{"compound": "sapphire (aluminum oxide)", "system": "Si interstitial (Si_i), charge +2, defect conc. 1E20 cm-3, w/o free-carrier scattering", "method": "HSE06 (partly with r²SCAN force constants) + T-matrix and Boltzmann transport", "remark": "the same calculation in r2SCAN missed its lab check on dopants that give free carriers; the defect's scattering is probably a little low", "mean defect scattering rate of 2 THz phonons [ns⁻¹]": 3.3, "mean defect scattering rate of 3 THz phonons [ns⁻¹]": 20, "mean defect scattering rate of 4 THz phonons [ns⁻¹]": 100, "mean defect scattering rate of 6 THz phonons [ns⁻¹]": 380, "mean defect scattering rate of 8 THz phonons [ns⁻¹]": 310, "mean defect scattering rate of 12 THz phonons [ns⁻¹]": 280}
{"compound": "dissociation of adsorbed AlF2 into adsorbed AlF and F on Pt(111)", "method": "harmonic transition-state theory on RPBE//rev-vdW-DF2", "log10(k1/s⁻¹), forward step, T = 200 °C": -6.6, "log10(k1/s⁻¹), forward step, T = 300 °C": -3.3, "log10(k1/s⁻¹), forward step, T = 400 °C": -1.0, "log₁₀(k_−1/s⁻¹), reverse step, per site with θ = 1 for each reacting adsorbate, T = 300 °C": 10.1}
{"compound": "4H-SiC(0001) with an adlayer of H", "system": "reaction Cl(g) + H* → HCl(g) (abstraction by a radical) at a surface Si atom, 0.98 nm² surface cell", "method": "r²SCAN+rVV10", "remark": "not checked against measurements", "net energy change from isolated reactants to isolated products [eV]": -0.66, "energy of the adsorbed products relative to the separated reactants, prior to desorption [eV]": -0.93, "ΔE for desorption of the volatile product [eV]": 0.27}
{"compound": "C interstitial near SiO2 on polar-face 4H-SiC", "system": "2.1 Å into the amorphous SiO2 from interface 1, the Si face, (0001), of 4H-SiC against SiO2, bonded to 1 O at charge +2, bonded to 1 H + 1 O + 1 Si at charge -1", "method": "HSE06", "remark": "one site in one model; a metastable level; the defect moves or rebonds away from this site; this method missed its lab check; includes rebonding", "vertical transition level for charge +1 to 0 above the VBM of 4H-SiC [eV]": 3.42, "lattice relaxation energy following the vertical +1 → 0 transition [eV]": 3.11, "ΔQ between the relaxed geometries of charge states +1 and 0 [amu^½ Å]": 8.0}
{"compound": "zinc-blende ZnS", "space_group": "F-43m, #216", "system": "Ar interstitial (Ar_i)", "method": "r²SCAN with HSE06 band edges", "remark": "the carriers may be the host's own; a lower state may be missing", "0–0 transition energy for electron capture starting from charge state +2 [eV]": 1.98}
{"compound": "copper (Cu)", "space_group": "Fm-3m, #225", "system": "randomly distributed Sb_Cu substitutional defects, N_defects/N_sites = 2.9/100", "method": "PBEsol", "RMS atomic displacement from lattice sites [Å]": 0.08, "largest eigenvalue of the strain tensor relative to the volume-matched perfect crystal, in any cell, accurate to within 2 points [%]": 0.2}
{"compound": "monoclinic zirconium dioxide", "system": "Sc on the Zr site (Sc_Zr), μ_tot(q = 0) = 1 μB, μ_tot(q = -1) = 0 μB", "method": "HISS", "remark": "the same atoms are lower as another defect", "mass-weighted atomic displacement between the relaxed 0 and -1 charge states [amu^½ Å]": 2.60, "largest atomic displacement between the 0 and -1 charge states [Å]": 0.18}
{"compound": "beta-gallium(III) oxide", "space_group": "C2/m, #12", "system": "Ca-In pair (Ca_Ga–In_Ga), charge +1, spin 1, on the Ga site with 6 O at a mean 2.00 Å and the Ga site with 6 O at a mean 2.00 Å, about C1 symmetry, nucleus: Ga with 6 O at 1.92 to 2.08 Å, 2.08 Å from the atom with the most spin", "method": "HSE06", "⁶⁹Ga quadrupole coupling constant [MHz]": 18.4, "EFG asymmetry (Vxx − Vyy)/Vzz": 0.67, "spin density integrated over the atom's Voronoi cell [electrons]": -0.005, "s-orbital spin population in the atom's PAW sphere [electrons]": -0.003, "p-orbital spin population in the atom's PAW sphere [electrons]": -0.005}
{"compound": "Cl-terminated Si(100)-(2×1) (one Cl per dimer atom)", "system": "surface Si atom (bonded to 3 Si, and to C of the adsorbate; 1.9 Å below the adsorbate-free surface's top heavy atom) beside reacted Hf(MeCp)2Me(OMe) (split into C13H17ClHfO (with Cl from the slab, with no bond to the surface) and CH3 (on Si)), adsorbate coverage of 0.42 per nm²", "method": "r²SCAN ΔSCF on r²SCAN+rVV10 geometries", "remark": "its lab check passed, but had no case like this; other products may be lower", "Si 2p3/2 BE (vs. E_vac of the adsorbate-free surface, one-point calibration to experiment) [eV]": 105.01, "Si 2p3/2 binding energy shift relative to the substrate peak [eV]": 0.09, "initial-state contribution to the Si 2p3/2 core-level shift relative to the substrate peak [eV]": -0.16, "Si 2p3/2 core-level shift from the substrate line (final-state part only) [eV]": 0.25}
{"compound": "Cl-covered monoclinic HfO2(-111) with 2.3 terminal (on-top) and 6.9 bridging Cl per nm²", "system": "recoil ejection of HfCl from the surface, 22.87 eV recoil along the outward surface normal applied to HfCl as a unit, bridging ligands included, 4 Hf-O, 2 Hf-Cl and 2 Cl-Hf surface bonds, Hf 2.16 Å beneath the topmost atom, 1.31 nm² supercell, T = 0 K, single MD trajectory, fragment taken as the kicked atoms with any ligands carried along, less any that detached", "method": "r²SCAN molecular dynamics", "remark": "may be off, as the trajectory didn't conserve energy well", "sum of the atomic-sphere magnetic moments of the departing fragment at 113.14 fs [μ_B]": 0.00, "sum of the atomic-sphere magnetic moments of the departing fragment at 149.85 fs [μ_B]": 0.00, "sum of the atomic-sphere magnetic moments of the departing fragment at 191.74 fs [μ_B]": 0.00, "sum of the atomic-sphere magnetic moments of the departing fragment at 234.13 fs [μ_B]": 0.00, "sum of the atomic-sphere magnetic moments of the departing fragment at 273.16 fs [μ_B]": 0.00, "sum of the atomic-sphere magnetic moments of the departing fragment at 316.35 fs [μ_B]": 0.00}
{"compound": "cleavage of the Hf–O bond by aqueous OH⁻ in the Hf(OH)F2-OHf(OH)3 cluster model of HfO2", "system": "1 M etchant, +3 explicit H2O, hydrolytic cleavage", "method": "ωB97M-V/C-PCM//B3LYP-D4", "remark": "this method missed its lab check; the change with temperature is unreliable; the metal has fewer neighbors than in many solids, so may react far more easily than its film; the metal may hold too few waters; ωB97M-V's barriers on metals are below measured ones; forms with a further bridge, which can be much lower, were left out", "log10 of the Eyring rate constant per bond (s⁻¹) at 80 °C and 1 M etchant": 1.6}
{"compound": "H/Ge(001)-(2×1), H-covered everywhere but the reaction site", "system": "reaction SiHCl3(g) → SiHCl2* + Cl* (dissociative adsorption; SiHCl2 goes to the Ge atom and Cl to the Sn atom) at neighbouring atoms of two dimers in one row (bare Ge and bare Sn), surface cell area 2.56 nm²", "method": "HSE06-D3(BJ)//r²SCAN+rVV10", "remark": "r2SCAN+rVV10 missed its lab check on barriers", "transition-state energy relative to the adsorbed state [eV]": 0.45, "saddle-point energy relative to the separated reactants [eV]": -0.24, "reverse barrier [eV]": 1.65, "energetic span δE, max(Ej − Ei) with state j after state i [eV]": 0.45}